Calculated properties

Calculations on GdPdP (P63/mmc) with r2SCAN meta-GGA yield a magnetisation of 1.43 T and a spin polarisation at Fermi level of 68 %.
With r2SCAN with HSE06 band edges, we obtain for N replacing O in monoclinic Ba<sub>2</sub>BiSbO<sub>6</sub> (Wyckoff position 8j (0.03, 0.27, 0.3), chemical potential limit giving the lowest defect formation energy) a formation energy with Fermi level in mid gap of 2.78 eV.
Calculations on the (10-10) face of scandium gallium oxide (ScGaO<sub>3</sub>) (P6<sub>3</sub>cm) (O termination above ScGaO, O and ScGaO<sub>3</sub>, from the bulk band edges) with HSE06 hybrid DFT yield an ionization energy of 7.0 eV.
Calculations on interstitial Te in GaTeCl (Pnnm) (in the growth that favours it most) with r2SCAN+rVV10 with HSE06 band edges (remark: further charges may be stable) yield a formation energy with Fermi level at valence band top (charge +4) of -0.07 eV, a formation energy with Fermi level at valence band top (charge +3) of -0.01 eV, a formation energy with Fermi level at valence band top (charge +2) of 0.25 eV, a formation energy with Fermi level at valence band top (charge +1) of 0.99 eV, a formation energy with Fermi level at valence band top (charge 0) of 1.80 eV and a formation energy with Fermi level at valence band top (charge -1) of 4.51 eV.